Computed values

According to DFT-r2SCAN, Ba$_3$MgZn$_2$Cu$_6$ [C2/m] has an average distance between Mg and its 6 nearest neighbours of 2.606 angstrom and an average distance between Zn and its 6 nearest neighbours of 2.526 angstrom.

At the DFT-HSE06 level, Ca3MgAsSe2Cl [Immm] shows an average distance between Mg and its 6 nearest neighbours of 2.881 angstrom.